PBE predicts that W₂GeSiO₈ in No. 47 (shear strain of +2.25% between the [001] and [100] directions) has a calculated electronic band gap of 0.00 eV.

HSE06 predicts that InYSi₂O₇ in No. 5 has a calculated electronic band gap of 5.24 eV.

PBE predicts that zirconium niobium molybdenum carbide (Zr₂NbMoC₄) in No. 160 has a calculated electronic band gap of 0.00 eV.

PBE predicts that intermetallic PdPt₃ in No. 221 (shear strain of +3.6% between the [110] and [001] directions) has a calculated electronic band gap of 0.00 eV.

PBE+D3(BJ) gives Hf2ZrSe6 in P-3m1 a calculated electronic band gap of 0.15 eV.

GFN1-xTB (tight binding) gives beta-Si₃N₄ (under uniaxial strain of +3% in the [0001] direction, other dimensions fixed) a calculated electronic band gap of 4.99 eV. In the lab, unstrained Si3N4 (amorphous) shows a band gap of 5.0 eV (approximate value).

PBE gives wurtzite MgS ((0001) biaxial strain, ε = -1.6%) a calculated electronic band gap of 3.51 eV.

HSE06@PBE predicts that SnBe₂SiN₄ in No. 40 has a calculated electronic band gap of 3.74 eV.

GW (G0W0@PBE) predicts that fluorite CaF₂ has a calculated electronic band gap of 10.33 eV. In experiments on it, the band gap is 12.2 eV.

HSE06@PBE gives tin molybdenum oxide (SnMoO₅) in No. 11 ((001) biaxial strain, ε = +1.6%) a calculated electronic band gap of 4.13 eV.

PBE gives GeTe in No. 194 a calculated electronic band gap of 0.00 eV. Measurements on GeTe (amorphous) find an optical gap of 0.7 eV (298 K, Tauc extrapolation, optical absorption).

PBE0 predicts that Zn₅Se₂Te₃ in No. 119 has a calculated electronic band gap of 2.64 eV.